Calculated properties

PBEsol predicts that interfacial diffusion of F at the Cu(111)/Ru(0001) coincidence interface (surface cell ratio 13:12, misorientation 16.1°, Ru strain ε1 = -2.7%, ε2 = -2.7%) (remark: the same calculation in r2SCAN missed its lab check; an idealized interface) has an energy barrier for migration along [-101] of the pair formed by F on a Cu site and a Cu vacancy of 1.27 eV, an energy barrier for migration along [1-21] of the pair formed by F on a Cu site and a Cu vacancy of 1.27 eV, an activation energy for migration of interstitial F along [-101] of 0.61 eV and an activation energy for migration of interstitial F along [1-21] of 0.61 eV.